Simulation summary

* rhombohedral TlAsSe2 [R3m, rhombohedral], on the lattice of TlAsTe2: DFT (LDA) lowest optical phonon at the zone centre (negative if imaginary) 13.68 cm⁻¹
* tetragonal ordered ZrAl0.5In0.5 [I4/mmm, tetragonal]: MACE-MPA-0 (machine-learned potential) lowest optical phonon at the zone centre (negative if imaginary) 107.6 cm⁻¹